First-principles data

| Crystal | Symmetry | System | Theory | Remark | Surface energy [J m-2] | experimental value |
|---|---|---|---|---|---|---|
| TiRhCoAl | P4mm | (110) surface, 8.5 Å film | DFT-r2SCAN | doubtful: it includes the strain energy of another functional's geometry | 1.7 | - |
| titania(010) surface | Pnma | slab thickness = 3.8 Å | RPBE | doubtful: it includes the strain energy of another functional's geometry | 0.2 | TiO2 (rutile, P42/mnm): mean surface energy 2.2 J/m² (calorimetry) |
| Mn₃Ir(0001) surface | P6₃/mmc | slab thickness = 8.0 Å | DFT-PBE | doubtful: it includes the strain energy of another functional's geometry | 2.6 | - |
| MgCd₂S₃(100) surface | Pmn2₁ | slab thickness = 6.1 Å | WC | doubtful: it includes the strain energy of another functional's geometry | 0.6 | - |